At the PBE0 level, scheelite-type zirconium germanate shows a calculated energy gap of 6.59 eV.

At the r²SCAN+rVV10 level, cubic YMg(110)/rhombohedral Sb₂Te₃(0001) (remark: this method failed a lab check: work of separation) shows a work of separation (WoS) of 1.67 J/m2.